Within DFT (PBE), a (100) film of SnBi (about 9 Å thick, with Ge for the outermost Sn) is found to have a mean distance to the nearest neighbour of 3.077 Å, a height between the outermost atoms of 6.032 Å and a distance from a replaced site to the nearest atom of the rest of the film of 3.031 Å. Within rVV10, a free-standing 2D crystal of tin monoxide [Pmn21] (3-layer stack) is found to have a mean distance to the nearest neighbour of 2.166 Å, a height between the outermost atoms of 14.52 Å and a mean spacing of the layers of 5.911 Å. Within DFT (PBEsol), the (100) surface of Ta2TiC3 [C2/m] (6.6 Å film) is found to have a mean distance to the nearest neighbour of 2.133 Å, a distance between the film's outermost nuclei of 4.491 Å and a shortest distance between two atoms of 2.071 Å. Within DFT (PBEsol), an Al2Ba3Si2(0 1 0) slab [Immm] (t_film = 12.5 Å) is found to have a mean distance to the nearest neighbour of 2.896 Å, a distance between the film's outermost nuclei of 10.10 Å and a shortest distance between two atoms of 2.499 Å. an ordered Ga0.5Al0.5P0.75As0.25(11-20) slab [R3m] (t_film = 7.9 Å) was studied in DFT (PBE), where its mean distance to the nearest neighbour equals 2.367 Å, its distance between the film's outermost nuclei equals 6.671 Å and its shortest distance between two atoms equals 2.340 Å. Within DFT-LDA, an Al8YK(0 1 0) slab [C2/m] (t_film = 6.4 Å) is found to have a mean distance to the nearest neighbour of 2.735 Å, a distance between the film's outermost nuclei of 5.480 Å and a shortest distance between two atoms of 2.566 Å. Within DFT (PBEsol), the (11-20) surface of CdHgSe2 [P3m1] (6.5 Å film) is found to have a mean distance to the nearest neighbour of 2.592 Å, a distance between the film's outermost nuclei of 4.681 Å and a shortest distance between two atoms of 2.561 Å. Within DFT (PBEsol), the (001) surface of rutile MgF2 [P42/mnm] (7.6 Å film) is found to have a mean distance to the nearest neighbour of 1.924 Å, a distance between the film's outermost nuclei of 6.207 Å and a shortest distance between two atoms of 1.883 Å. Within PBE+D3(BJ), a sheet of Sb2S3 [C2/m] (1 layer) is found to have a mean distance to the nearest neighbour of 2.503 Å, a height between the outermost atoms of 6.652 Å, a lattice constant a of 3.785 Å and a lattice constant b of 13.94 Å. a CuPt-ordered In0.5Ga0.5As(11-20) slab (t_film = 4.2 Å) was studied in DFT (PBEsol), where its mean distance to the nearest neighbour equals 2.455 Å, its distance between the film's outermost nuclei equals 2.805 Å and its shortest distance between two atoms equals 2.399 Å. Within rev-vdW-DF2, a free-standing 2D crystal of NiMnCl2I2 [Cm] (2-layer stack) is found to have a mean distance to the nearest neighbour of 2.561 Å, a height between the outermost atoms of 9.220 Å and a mean spacing of the layers of 6.224 Å. Within DFT (PBE), an Al4Ti(1 0 0) slab [C2/m] (t_film = 10.9 Å) is found to have a mean distance to the nearest neighbour of 2.726 Å, a distance between the film's outermost nuclei of 10.02 Å and a shortest distance between two atoms of 2.662 Å. a FeMn3Te4(10-10) slab [P-3m1] (t_film = 3.5 Å) was studied in DFT (PBEsol), where its mean distance to the nearest neighbour equals 2.637 Å, its distance between the film's outermost nuclei equals 2.533 Å and its shortest distance between two atoms equals 2.535 Å. A free-standing 2D crystal of α-titanium trichloride (2-layer stack) was studied in rev-vdW-DF2, where its mean distance to the nearest neighbour equals 2.413 Å, its height between the outermost atoms equals 8.689 Å and its mean spacing of the layers equals 5.873 Å. A free-standing 2D crystal of Mo3S4Se2 [Cm] (1-layer slab) was studied in PBE+D3(BJ), where its mean distance to the nearest neighbour equals 2.429 Å, its height between the outermost atoms equals 3.305 Å, its lattice constant a equals 3.196 Å and its lattice constant b equals 16.59 Å. The (110) surface of NiPdSi [F-43m] (3.9 Å film) was studied in DFT (PBE), where its mean distance to the nearest neighbour equals 2.350 Å, its distance between the film's outermost nuclei equals 2.067 Å and its shortest distance between two atoms equals 2.322 Å. Within DFT (PBEsol), an ordered Cd0.5Mg0.5S(11-20) slab [P3m1] (t_film = 4.1 Å) is found to have a mean distance to the nearest neighbour of 2.394 Å, a distance between the film's outermost nuclei of 2.475 Å and a shortest distance between two atoms of 2.370 Å. Within r2SCAN meta-GGA, a cubic boron arsenide(1 1 0) slab [F-43m] (t_film = 11.8 Å) is found to have a mean distance to the nearest neighbour of 2.045 Å, a distance between the film's outermost nuclei of 10.50 Å and a shortest distance between two atoms of 2.001 Å. Within PBE+D3(BJ), a free-standing 2D crystal of HfSeTe [P3m1] (4-layer stack) is found to have a mean distance to the nearest neighbour of 2.734 Å, a height between the outermost atoms of 22.53 Å and a mean spacing of the layers of 6.384 Å. Within DFT (PBEsol), a Nb2TaCN2(0 0 1) slab [Immm] (t_film = 14.0 Å) is found to have a mean distance to the nearest neighbour of 2.144 Å, a distance between the film's outermost nuclei of 12.38 Å and a shortest distance between two atoms of 2.070 Å. Within DFT (PBE), the (10-10) surface of TaN [P-62m] (12.1 Å film) is found to have a mean distance to the nearest neighbour of 2.093 Å, a distance between the film's outermost nuclei of 10.22 Å and a shortest distance between two atoms of 2.052 Å. Within DFT (PBEsol), a Sn4CuAu3(1 0 0) slab [C2/m] (t_film = 16.2 Å) is found to have a mean distance to the nearest neighbour of 2.672 Å, a distance between the film's outermost nuclei of 15.70 Å and a shortest distance between two atoms of 2.542 Å. Within DFT (PBEsol), a Co2W2BAs(1 0 0) slab [Pmn21] (t_film = 5.1 Å) is found to have a mean distance to the nearest neighbour of 2.157 Å, a distance between the film's outermost nuclei of 4.219 Å and a shortest distance between two atoms of 1.974 Å. The (010) surface of CdZn2O3 [Imm2] (10.2 Å film) was studied in DFT (PBE), where its mean distance to the nearest neighbour equals 1.984 Å, its distance between the film's outermost nuclei equals 8.715 Å and its shortest distance between two atoms equals 1.880 Å. a hcp zinc(11-20) slab [P63/mmc] (t_film = 9.2 Å) was studied in DFT (PBE), where its mean distance to the nearest neighbour equals 2.569 Å, its distance between the film's outermost nuclei equals 7.957 Å and its shortest distance between two atoms equals 2.527 Å. a diiron arsenide(0 0 1) slab [P4/nmm] (t_film = 11.6 Å) was studied in DFT (PBEsol), where its mean distance to the nearest neighbour equals 2.385 Å, its distance between the film's outermost nuclei equals 9.165 Å and its shortest distance between two atoms equals 2.315 Å. Within DFT (PBE), a NbTiSi4(1 1 0) slab [F222] (t_film = 4.2 Å) is found to have a mean distance to the nearest neighbour of 2.502 Å, a distance between the film's outermost nuclei of 2.299 Å and a shortest distance between two atoms of 2.458 Å. Within DFT (PBEsol), a Sn2In2Au(0 1 0) slab [Fmm2] (t_film = 4.9 Å) is found to have a mean distance to the nearest neighbour of 2.966 Å, a distance between the film's outermost nuclei of 2.639 Å and a shortest distance between two atoms of 2.851 Å. an ordered In0.8Al0.2P0.6As0.4(11-20) slab [R3m] (t_film = 8.2 Å) was studied in DFT-LDA, where its mean distance to the nearest neighbour equals 2.477 Å, its distance between the film's outermost nuclei equals 7.044 Å and its shortest distance between two atoms equals 2.341 Å. a L12 SnMg3(1 1 1) slab (t_film = 5.1 Å) was studied in DFT (PBEsol), where its mean distance to the nearest neighbour equals 3.098 Å, its distance between the film's outermost nuclei equals 2.623 Å and its shortest distance between two atoms equals 3.098 Å. A (001) film of Cu3Al2 (about 10 Å thick ({103} on the underlying tetragonal axes), with Sn for the outermost Al) was studied in DFT (PBEsol), where its mean distance to the nearest neighbour equals 2.477 Å, its height between the outermost atoms equals 9.576 Å and its distance from a replaced site to the nearest atom of the rest of the film equals 2.552 Å. a PaSO(1 1 0) slab [F-43m] (t_film = 8.4 Å) was studied in r2SCAN meta-GGA, where its mean distance to the nearest neighbour equals 2.291 Å, its distance between the film's outermost nuclei equals 8.214 Å and its shortest distance between two atoms equals 2.067 Å.